First-principles data

Calculations on Ru in an interstitial position in Si (charge -1, spin 1/2, about D2d symmetry, nucleus: Si with 4 Si at 2.31 to 2.35 Å, 4.75 Å from the atom with the most spin, mean of 4 alike) with r²SCAN on HSE06 geometries (remark: the isotropic part lacks core polarization) yield a Fermi-contact hyperfine coupling a for silicon-29 of 4.37 MHz and a b(²⁹Si) (A∥ = a + 2b) of -0.08 MHz.